According to r²SCAN, CN|Ge3|NC at +0.35% strain with 20×10¹² electrons per cm² has an energy-gap Stark shift of -25 meV.
According to our DFT code (LDA, rigid bands), the 2% compressively strained CH3/Si4/H slab at a sheet electron concentration of 9 × 10^12 cm^-2 has an energy-gap Stark shift of -14 meV and a capacitance-equivalent thickness (CET) of 1.74 nm.
According to r²SCAN, H|Si1Ge1|CN at +2.5% strain with 20×10¹² electrons per cm² has an energy-gap Stark shift of -44 meV.
According to VASP (PBE, rigid bands), H|Si2Ge2|H at +0.35% strain with 15×10¹² electrons per cm² has an energy-gap Stark shift of -130 meV.
At the r²SCAN level, H|Ge2Si2|CN at −1% strain with 14.5×10¹² holes per cm² shows an energy-gap Stark shift of 119 meV.
According to our DFT code (LDA, rigid bands), CH3|Si6|CN at −3% strain with 20×10¹² electrons per cm² has an energy-gap Stark shift of -69 meV, a gate voltage of 3.06 V and a capacitance-equivalent thickness (CET) of 1.77 nm.